{"formula": "F substituting for one Si atom at a depth of 2.1 Å in Sc-terminated ScSi(010)", "case": "axes c < a < b, F relaxes off the site", "xc": "RPBE on rescaled rev-vdW-DF2 geometries", "remark": "the same calculation in rev-vdW-DF2 missed its lab check on pure metals", "energy to replace one silicon atom with fluorine, referred to gaseous HF less half a molecule of H2 and to solid silicon [eV]": 0.46, "solute segregation energy (zero at the corresponding site 5.4 Å deep, negative where this site is more stable) [eV]": -0.12}
{"formula": "Mo(HF)(NH)F4 adsorbed on Mo/N-terminated β-Mo2N(001)", "xc": "r²SCAN+rVV10//rev-vdW-DF2", "remark": "the same calculation in rev-vdW-DF2 missed its lab check; a bond is so stretched that an adsorbate may be little more than its pieces; some starts fell apart, so it may be short-lived", "energy of formation from Mo(s), HF(g), NH3(g) and H2(g) [eV]": -4.98}
{"formula": "RhAl", "sg": "Pm-3m", "case": "free-standing 0.63 nm thick (110) film, 3 atomic layers, with 8 O atoms/nm² adsorbed in an ordered layer on the top face, 300 K, current along [001]", "xc": "PBEsol on rescaled r²SCAN geometries", "remark": "not checked against measurements", "width-normalised Sharvin conductance GSh/W [G₀/nm]": 5.70, "ballistic conductance normalised to cross-sectional area [×10¹⁵ S/m²]": 0.700, "conductance per unit cross section relative to bulk in the ballistic limit": 1.45, "conductivity normalised by its bulk value at the same constant τ": 0.939, "G_bal/G_bal,clean along the same crystal direction": 0.830}
{"formula": "gaseous tetraethoxygermane (Ge(OEt)4)", "case": "C atom (bonded to 2 H, O and C; one of 4 alike), isolated molecule", "xc": "HSE06 ΔSCF on r²SCAN+rVV10 geometries", "C 1s photoelectron peak position on a vacuum-referenced binding-energy scale calibrated with one experimental line [eV]": 291.96, "XPS chemical shift of C 1s vs. C bonded to 4 H in CH4(g) [eV]": 1.12}